[ωB97X-D3(BJ)] gaseous CFClBr2⁺, doublet, rearranged, cation of: dibromochlorofluoromethane: d(C–F) = 1.305 Å, d(C–Cl) = 1.695 Å, shortest carbon–bromine distance = 1.960 Å
[DFT-r2SCAN] heavily Si-doped GaN (P6₃mc) at a doping level of 9.2×10²⁰ cm⁻³ (2.08% of Ga replaced), neutral dopants in a periodic supercell, undoped r2SCAN lattice parameters, without SOC (remark: not checked against measurements): penetration of the Fermi level into the conduction band = 1.162 eV
[HSE06 at r2SCAN's lattice] monoclinic gallium(III) oxide, H_i–Li_Ga pair, charge -1, at a 4-fold site of Ga, Cs symmetry, local vibrational mode: the 2nd highest of 2, a bend or wag of H across its bond to O (remark: may lie within the host's longitudinal optical band): ω_harm = 830 cm^-1
[RPBE//r2SCAN+rVV10] clean TiN(100), butylphosphonic acid adsorbed, supercell area of 1.16 nm² (remark: not checked against measurements; the adsorbed molecule has all but reacted): molecular E_ads, negative for exothermic adsorption = 0.10 eV
[scalar-relativistic MP2] isolated neutral Ag–Te diatomic system, lowest electronic state found, relative to the separated-atom limit (remark: not checked against measurements): interatomic potential at 1.5 Å = 28.22 eV, interatomic potential at 1.6 Å = 17.31 eV, interatomic potential at 1.8 Å = 5.569 eV, interatomic potential at 2 Å = 0.611 eV, interatomic potential at 2.2 Å = -1.357 eV, interatomic potential at 2.4 Å = -1.977 eV
[HSE06-D3(BJ)//r2SCAN+rVV10] a-Al2O3 (7.2 OH/nm²), reaction Si3H8 → SiH(SiH3)2* + H*, supercell area of 1.11 nm² (remark: r2SCAN+rVV10 missed its lab check on barriers; a higher saddle may lie on the way; one patch of a glass that a learned potential made; the slab has a lower form): E_TS relative to the separated reactants = 0.53 eV
[DFT-HSE06] O vacancy occupied by two H in amorphous In-Ga oxide with In:Ga = 1:1, mean value over the sites (remark: a learned potential made the glass; not checked against measurements; a larger cell would probably lower r2SCAN's barrier at some sites): smallest single-jump barrier from two H on metal atoms to molecular H2 in the 0 charge state = 1.48 eV
[LAK on r2SCAN geometries] amorphous oxide of In and Zn in the atomic ratio 1:5, metal atom (of those within 4 Å) whose 1s level changes most at interstitial H (charge +1) (remark: such values missed their lab check; a learned potential made the glass; most sites include a lasting rearrangement of the glass): site-averaged magnitude of the ⁶⁷Zn NMR quadrupolar coupling C_Q (7 such Zn sites) = 21.1 MHz, smallest magnitude of C_Q = e²qQ/h for ⁶⁷Zn among 7 sites where the species is Zn = 11.5 MHz, largest absolute ⁶⁷Zn quadrupole coupling constant C_Q among 7 sites occupied by Zn = 51.2 MHz, ⁶⁷Zn C_Q magnitude std. dev. (1σ, 7 Zn sites) = 13.5 MHz
[r2SCAN+rVV10] adsorbate-free Rh(111), P atom (bonded to 3 Rh of the surface) of reacted PCl3 (split into P (on Rh) and 3 × Cl (on Rh)), at a coverage of 1.01/nm² (remark: other products may be lower): smallest r(P–Rh) to a substrate atom = 2.21 Å, P-Rh bond length to surface (max) = 2.29 Å, height above the topmost non-hydrogen atom of the adsorbate-free surface = 1.7 Å
[RPBE//rev-vdW-DF2] surface reaction CFC(O)O_ads → CC(O)O_ads + F_ads on single-crystal Ir(111) (remark: not checked against measurements): reaction energy at infinite separation of the adsorbed species = -0.08 eV
[rev-vdW-DF2//r2SCAN+rVV10] atomic N adsorbed on amorphous Si3N4 with 4.3 NH2 and 4.3 NH per nm², surface coverage 0.86 /nm² (remark: not checked against measurements; one small patch, and a learned potential made the glass; the surface is metastable, as it has a lower form; a bond of the surface opens): adsorption energy E_ads (negative = exothermic) = -3.36 eV, energy of adsorption from half an isolated N2 molecule = 1.79 eV
[scalar-relativistic ωB97M-V] an isolated pair of neutral Be and As atoms, lowest electronic state found, head-on collision, by centre-of-mass energy (remark: not checked against measurements): minimum interatomic separation R_min in a collision at 1 eV = 1.598 Å, minimum interatomic separation R_min in a collision at 3 eV = 1.481 Å, minimum interatomic separation R_min in a collision at 10 eV = 1.257 Å, minimum interatomic separation R_min in a collision at 30 eV = 0.990 Å, minimum interatomic separation R_min in a collision at 100 eV = 0.708 Å, minimum interatomic separation R_min in a collision at 300 eV = 0.506 Å